Simulation summary

DFT-r2SCAN predicts that CsTaO3 in Pbcm has a calculated band gap of 4.75 eV.
r2SCAN+rVV10 gives TiGe2F8 (10-2) in Pc a surface energy of 0.16 J/m².
DFT-r2SCAN predicts that Ge13Si4 in P3m1 (spin-restricted) has a formation energy of 0.22 eV per atom.
a hydrogen-like model (on r2SCAN+rVV10's band mass) gives Br on Se's site in Hg2CdZnSe4 in I-4 (remark: a hydrogen-like estimate) a dopant donor level below the conduction-band bottom of 0.00 eV and a defect's deepest level, from the nearer band edge of 0.00 eV.